Calculated properties

r²SCAN+rVV10 run on GaBr3 adsorbed on α-cristobalite SiO2(101) with 4.9 single silanols per nm², coverage 0.61 per nm², intact finished: E_def,surf = 0.29 eV, molecular deformation energy on adsorption = 0.26 eV, adsorbate-surface interaction energy relative to the deformed fragments = -1.78 eV, nonlocal vdW term of the adsorption energy = -0.28 eV, change in zero-point energy upon adsorption = 0.02 eV, ω_max of the adsorbate (harmonic) = 325 cm-1
r²SCAN+rVV10 run on acetic acid adsorbed on hydroxylated monoclinic HfO2(-111), with 2.3 terminal OH, 2.3 bridging OH and 2.3 H2O per nm², coverage 0.76 per nm², intact (remark: at best metastable, as a reacted form is lower in r2SCAN+rVV10) finished: E_def,surf = 0.40 eV, molecular deformation energy on adsorption = 0.41 eV, adsorbate-surface interaction energy relative to the deformed fragments = -2.33 eV, nonlocal vdW term of the adsorption energy = -0.30 eV
r²SCAN+rVV10 run on imidazole adsorbed on Si(100)-(2×1), with one Cl on each dimer atom, intact molecule, surface coverage 0.85 nm^-2 (remark: a bond of the surface opens) finished: E_def,surf = 2.64 eV, molecular deformation energy on adsorption = 0.12 eV, adsorbate-surface interaction energy relative to the deformed fragments = -3.27 eV, nonlocal vdW term of the adsorption energy = -0.43 eV
r²SCAN+rVV10 run on SiF4 on the TiN(111) surface passivated by a complete layer of NH where the next N layer would be, intact molecule, surface coverage 1.08 nm^-2 (remark: an idealized termination) finished: E_def,surf = 0.01 eV, molecular deformation energy on adsorption = 0.00 eV, adsorbate-surface interaction energy relative to the deformed fragments = -0.27 eV, nonlocal vdW term of the adsorption energy = -0.19 eV, change in zero-point energy upon adsorption = 0.01 eV, ω_max of the adsorbate (harmonic) = 1020 cm-1
r²SCAN+rVV10 run on C2H2 precursor or reactant on an unpassivated α-Al2O3(0001) surface, intact molecule, surface coverage 0.73 nm^-2 finished: E_def,surf = 1.73 eV, molecular deformation energy on adsorption = 2.19 eV, adsorbate-surface interaction energy relative to the deformed fragments = -5.00 eV, nonlocal vdW term of the adsorption energy = -0.19 eV, change in zero-point energy upon adsorption = 0.15 eV, ω_max of the adsorbate (harmonic) = 3231 cm-1